We ran r2SCAN on LaZnSn (No. 187) and found that its bare Drude plasma energy is 2.43 eV, its minimum Drude plasma frequency over polarization directions is 1.31 eV, its energy of the lowest-lying plasmon is 12.66 eV, its solar energy absorption of an opaque layer is 50 %, its visible transmittance T_vis at a film thickness of 10 nm is 28 % and its hyperbolic bandwidth is 0.10 eV.
We ran r2SCAN on HoPt3 (No. 221) and found that its bare Drude plasma energy is 5.09 eV, its energy of the lowest-lying plasmon is 10.28 eV, its solar energy absorption of an opaque layer is 45 %, its visible transmittance T_vis at a film thickness of 10 nm is 14 % and its mean imaginary dielectric constant ε₂ due to interband transitions at wavelengths of 800 to 2500 nm is 16.
We ran r2SCAN on InRh4S8 (No. 216) and found that its bare Drude plasma energy is 1.39 eV, its energy of the lowest-lying plasmon is 20.19 eV, its solar energy absorption of an opaque layer is 65 %, its visible transmittance T_vis at a film thickness of 10 nm is 35 % and its mean imaginary dielectric constant ε₂ due to interband transitions at wavelengths of 800 to 2500 nm is 3.8.
We ran r2SCAN on Pd7SbTe2 (No. 139) and found that its bare Drude plasma energy is 4.76 eV, its minimum Drude plasma frequency over polarization directions is 3.49 eV, its energy of the lowest-lying plasmon is 15.02 eV, its −ε_1/ε_2 at 633 nm is 0.61, its solar energy absorption of an opaque layer is 38 % and its visible transmittance T_vis at a film thickness of 10 nm is 48 %.
We ran r2SCAN on SrIn2Sn6 (No. 65) and found that its bare Drude plasma energy is 5.60 eV, its minimum Drude plasma frequency over polarization directions is 4.54 eV, its energy of the lowest-lying plasmon is 12.33 eV, its −ε_1/ε_2 at 633 nm is 1.0, its solar energy absorption of an opaque layer is 20 % and its visible transmittance T_vis at a film thickness of 10 nm is 15 %.
We ran r2SCAN on Sc6Ni7Zn16 (No. 225) and found that its bare Drude plasma energy is 2.86 eV, its energy of the lowest-lying plasmon is 13.49 eV, its −ε_1/ε_2 at 633 nm is 0.26, its solar energy absorption of an opaque layer is 35 %, its visible transmittance T_vis at a film thickness of 10 nm is 27 % and its mean imaginary dielectric constant ε₂ due to interband transitions at wavelengths of 800 to 2500 nm is 53.
We ran r2SCAN on Ca2MgPt2Ge3 (No. 8) and found that its bare Drude plasma energy is 3.80 eV, its minimum Drude plasma frequency over polarization directions is 2.94 eV, its energy of the lowest-lying plasmon is 14.37 eV, its solar energy absorption of an opaque layer is 46 %, its visible transmittance T_vis at a film thickness of 10 nm is 29 % and its hyperbolic bandwidth is 0.00 eV.
We ran r2SCAN on CaCoNi (Imma) and found that its bare Drude plasma energy is 3.75 eV, its minimum Drude plasma frequency over polarization directions is 3.51 eV, its energy of the lowest-lying plasmon is 9.44 eV, its −ε_1/ε_2 at 633 nm is 0.40, its solar energy absorption of an opaque layer is 40 % and its visible transmittance T_vis at a film thickness of 10 nm is 27 %.
We ran r2SCAN on Mg6ZnSn (Amm2) and found that its bare Drude plasma energy is 6.03 eV, its minimum Drude plasma frequency over polarization directions is 5.92 eV, its energy of the lowest-lying plasmon is 11.84 eV, its −ε_1/ε_2 at 633 nm is 1.7, its solar energy absorption of an opaque layer is 16 % and its visible transmittance T_vis at a film thickness of 10 nm is 16 %.
When Sr3YSe4 (No. 65) is calculated with r2SCAN+rVV10, the bare Drude plasma energy is 3.22 eV, the minimum Drude plasma frequency over polarization directions is 3.05 eV, the energy of the lowest-lying plasmon is 1.45 eV, the width of the transparency window above the plasmon is 2.17 eV, the solar energy absorption of an opaque layer is 71 % and the visible transmittance T_vis at a film thickness of 10 nm is 94 %.
We ran r2SCAN on La4Pd (No. 87) and found that its bare Drude plasma energy is 2.93 eV, its energy of the lowest-lying plasmon is 10.53 eV, its −ε_1/ε_2 at 633 nm is 0.46, its solar energy absorption of an opaque layer is 36 %, its visible transmittance T_vis at a film thickness of 10 nm is 24 % and its hyperbolic bandwidth is 0.00 eV.
We ran r2SCAN on SrAgAu (No. 187) and found that its bare Drude plasma energy is 5.03 eV, its minimum Drude plasma frequency over polarization directions is 3.97 eV, its energy of the lowest-lying plasmon is 7.91 eV, its −ε_1/ε_2 at 633 nm is 0.44, its solar energy absorption of an opaque layer is 39 % and its visible transmittance T_vis at a film thickness of 10 nm is 35 %.
We ran r2SCAN on Sc4IrAl12 (No. 229) and found that its bare Drude plasma energy is 3.42 eV, its energy of the lowest-lying plasmon is 15.86 eV, its solar energy absorption of an opaque layer is 39 %, its visible transmittance T_vis at a film thickness of 10 nm is 17 % and its mean imaginary dielectric constant ε₂ due to interband transitions at wavelengths of 800 to 2500 nm is 45.
We ran r2SCAN on Mg2Ni2Al3 (C2/m) and found that its bare Drude plasma energy is 5.35 eV, its minimum Drude plasma frequency over polarization directions is 3.87 eV, its energy of the lowest-lying plasmon is 15.59 eV, its solar energy absorption of an opaque layer is 38 %, its visible transmittance T_vis at a film thickness of 10 nm is 20 % and its hyperbolic bandwidth is 0.00 eV.
We ran r2SCAN on Sr3Au4Zn2In2 (P-3m1) and found that its bare Drude plasma energy is 4.68 eV, its minimum Drude plasma frequency over polarization directions is 3.12 eV, its energy of the lowest-lying plasmon is 4.43 eV, its width of the transparency window above the plasmon is 0.00 eV, its −ε_1/ε_2 at 633 nm is 0.55 and its solar energy absorption of an opaque layer is 35 %.
When NiInGa (No. 216) is calculated with r2SCAN, the bare Drude plasma energy is 8.03 eV, the energy of the lowest-lying plasmon is 13.57 eV, the −ε_1/ε_2 at 633 nm is 0.31, the solar energy absorption of an opaque layer is 29 %, the visible transmittance T_vis at a film thickness of 10 nm is 32 % and the mean imaginary dielectric constant ε₂ due to interband transitions at wavelengths of 800 to 2500 nm is 14.
When Ag3F4 (No. 139) is calculated with r2SCAN, the bare Drude plasma energy is 2.40 eV, the energy of the lowest-lying plasmon is 1.69 eV, the width of the transparency window above the plasmon is 1.57 eV, the solar energy absorption of an opaque layer is 64 %, the visible transmittance T_vis at a film thickness of 10 nm is 98 % and the hyperbolic bandwidth is 0.00 eV.
We ran r2SCAN on La5Zr3N8 (No. 166) and found that its bare Drude plasma energy is 4.56 eV, its minimum Drude plasma frequency over polarization directions is 4.40 eV, its energy of the lowest-lying plasmon is 1.70 eV, its width of the transparency window above the plasmon is 0.00 eV, its solar energy absorption of an opaque layer is 55 % and its visible transmittance T_vis at a film thickness of 10 nm is 76 %.
We ran r2SCAN on Sr2MgZn4Sn3 (No. 115) and found that its bare Drude plasma energy is 3.73 eV, its minimum Drude plasma frequency over polarization directions is 1.72 eV, its energy of the lowest-lying plasmon is 12.07 eV, its solar energy absorption of an opaque layer is 45 %, its visible transmittance T_vis at a film thickness of 10 nm is 18 % and its hyperbolic bandwidth is 0.44 eV.
When Pd12CuSn3 (No. 123) is calculated with r2SCAN, the bare Drude plasma energy is 2.91 eV, the minimum Drude plasma frequency over polarization directions is 2.61 eV, the −ε_1/ε_2 at 633 nm is 0.35, the solar energy absorption of an opaque layer is 35 %, the visible transmittance T_vis at a film thickness of 10 nm is 19 % and the hyperbolic bandwidth is 0.00 eV.
When Mn2Rh2O7 (No. 227) is calculated with r2SCAN+U, the bare Drude plasma energy is 1.92 eV, the energy of the lowest-lying plasmon is 8.74 eV, the −ε_1/ε_2 at 633 nm is 0.15, the solar energy absorption of an opaque layer is 60 %, the visible transmittance T_vis at a film thickness of 10 nm is 73 % and the mean imaginary dielectric constant ε₂ due to interband transitions at wavelengths of 800 to 2500 nm is 18.
When Fe3Co4Ge (P4/mmm) is calculated with r2SCAN, the bare Drude plasma energy is 5.61 eV, the energy of the lowest-lying plasmon is 17.29 eV, the −ε_1/ε_2 at 633 nm is 0.05, the solar energy absorption of an opaque layer is 40 %, the visible transmittance T_vis at a film thickness of 10 nm is 19 % and the hyperbolic bandwidth is 0.00 eV.
When ZrTi2Ge (No. 63) is calculated with r2SCAN, the bare Drude plasma energy is 3.13 eV, the minimum Drude plasma frequency over polarization directions is 2.03 eV, the energy of the lowest-lying plasmon is 17.43 eV, the solar energy absorption of an opaque layer is 46 %, the visible transmittance T_vis at a film thickness of 10 nm is 25 % and the hyperbolic bandwidth is 0.00 eV.
When La2Rh4AgSn3 (No. 115) is calculated with r2SCAN, the bare Drude plasma energy is 3.42 eV, the minimum Drude plasma frequency over polarization directions is 2.73 eV, the energy of the lowest-lying plasmon is 12.12 eV, the −ε_1/ε_2 at 633 nm is 0.06, the solar energy absorption of an opaque layer is 42 % and the visible transmittance T_vis at a film thickness of 10 nm is 26 %.
When Ti3In (No. 221) is calculated with r2SCAN, the bare Drude plasma energy is 3.02 eV, the energy of the lowest-lying plasmon is 14.77 eV, the −ε_1/ε_2 at 633 nm is 0.27, the solar energy absorption of an opaque layer is 44 %, the visible transmittance T_vis at a film thickness of 10 nm is 26 % and the mean imaginary dielectric constant ε₂ due to interband transitions at wavelengths of 800 to 2500 nm is 29.
We ran r2SCAN on ordered Hf0.5Ti0.5Nb2 (No. 2) and found that its bare Drude plasma energy is 5.32 eV, its minimum Drude plasma frequency over polarization directions is 4.45 eV, its energy of the lowest-lying plasmon is 12.90 eV, its −ε_1/ε_2 at 633 nm is 0.53, its solar energy absorption of an opaque layer is 32 % and its visible transmittance T_vis at a film thickness of 10 nm is 24 %.
We ran r2SCAN on NiCuZn2 (Pmmn) and found that its bare Drude plasma energy is 7.14 eV, its minimum Drude plasma frequency over polarization directions is 5.99 eV, its energy of the lowest-lying plasmon is 12.80 eV, its −ε_1/ε_2 at 633 nm is 0.54, its solar energy absorption of an opaque layer is 31 % and its visible transmittance T_vis at a film thickness of 10 nm is 33 %.
When Ca3Ag4Al2 (No. 12) is calculated with r2SCAN, the bare Drude plasma energy is 3.78 eV, the minimum Drude plasma frequency over polarization directions is 3.02 eV, the energy of the lowest-lying plasmon is 11.08 eV, the −ε_1/ε_2 at 633 nm is 0.70, the solar energy absorption of an opaque layer is 30 % and the visible transmittance T_vis at a film thickness of 10 nm is 29 %.
When LaAl3 (No. 63) is calculated with r2SCAN, the bare Drude plasma energy is 2.47 eV, the minimum Drude plasma frequency over polarization directions is 2.08 eV, the energy of the lowest-lying plasmon is 13.27 eV, the −ε_1/ε_2 at 633 nm is 0.05, the solar energy absorption of an opaque layer is 39 % and the visible transmittance T_vis at a film thickness of 10 nm is 17 %.
When La3Ni4In7 (C2/m) is calculated with r2SCAN, the bare Drude plasma energy is 2.96 eV, the minimum Drude plasma frequency over polarization directions is 2.23 eV, the energy of the lowest-lying plasmon is 12.25 eV, the −ε_1/ε_2 at 633 nm is 0.33, the solar energy absorption of an opaque layer is 39 % and the visible transmittance T_vis at a film thickness of 10 nm is 28 %.
When La4CoPt (No. 15) is calculated with r2SCAN, the bare Drude plasma energy is 1.99 eV, the minimum Drude plasma frequency over polarization directions is 1.77 eV, the energy of the lowest-lying plasmon is 11.25 eV, the solar energy absorption of an opaque layer is 45 %, the visible transmittance T_vis at a film thickness of 10 nm is 27 % and the hyperbolic bandwidth is 0.00 eV.
When ScMgZn (P63/mmc) is calculated with r2SCAN, the bare Drude plasma energy is 4.46 eV, the minimum Drude plasma frequency over polarization directions is 4.16 eV, the energy of the lowest-lying plasmon is 13.03 eV, the solar energy absorption of an opaque layer is 43 %, the visible transmittance T_vis at a film thickness of 10 nm is 28 % and the hyperbolic bandwidth is 0.00 eV.